{"formula": "IrRh3", "sg": "Pmmm", "case": "(110) facet, 8.8 Å thick film", "xc": "HSEsol+SOC", "WF [eV]": 5.3}
{"formula": "ScHfRhCo", "sg": "F-43m", "case": "(110) surface, 11.2 Å film", "xc": "HISS", "remark": "doubtful: it includes the strain energy of another functional's geometry", "surface energy [J/m2]": 2.0}
{"formula": "CaMg4NbO6", "sg": "C2/m", "xc": "WC", "remark": "doubtful: it includes the strain energy of another functional's geometry", "E_form [eV/atom]": -2.5}
{"formula": "Mg2SiO4", "sg": "Fddd", "case": "(001) surface, 5.4 Å film", "xc": "HISS", "E_vac − E_VBM [eV]": 8.7}
{"formula": "ordered AlP0.25As0.75", "sg": "P3m1", "case": "(11-20) facet, 7.9 Å thick film", "xc": "HISS", "calculated lowest direct band-gap energy E_dir [eV]": 2.743}
{"formula": "Sc5Ge3", "sg": "P63/mcm", "xc": "PBEsol", "density of states N(E) averaged over approximately E_F ± 0.4 eV [states/eV per atom]": 0.669}
{"formula": "La2Pd6Sn", "sg": "P-3m1", "xc": "PET-OMAD-S (machine-learned potential)", "remark": "without LO-TO splitting", "highest phonon wavenumber at q = 0 (without LO–TO splitting) [cm^-1]": 225}
{"formula": "RbPtF6", "sg": "R-3m", "xc": "PET-MAD-S 1.6 (machine-learned potential)", "volume per atom [A^3/atom]": 16}
{"formula": "In2Ga3AlSb6", "sg": "P-4m2", "case": "substitutional Si on the Sb site (site 1 of 3), on 1 of 12 sublattice sites", "xc": "r2SCAN", "calculated largest E_g near the Fermi energy [eV]": 0.394, "calculated HOMO-LUMO energy gap ΔE_HL [eV]": 0.000}
{"formula": "Hg2NiTeO6", "sg": "R-3", "xc": "SOGGA", "remark": "not the ground state", "calculated HOMO-LUMO energy gap ΔE_HL [eV]": 0.000}
{"formula": "Ti8CO4", "sg": "P-4m2", "case": "substitutional H on the O site (site 2 of 3), on 1 of 8 sublattice sites", "xc": "PBEsol", "remark": "doubtful: the average over energy may be far from the value at the Fermi level itself, and can even change the other way", "density of states N(E) averaged over approximately E_F ± 0.4 eV [states/eV per atom]": 0.654}
{"formula": "ScSbTe3", "sg": "Pnma", "xc": "PET-OMat-S (machine-learned potential)", "remark": "without LO-TO splitting", "highest phonon wavenumber at q = 0 (without LO–TO splitting) [cm^-1]": 238}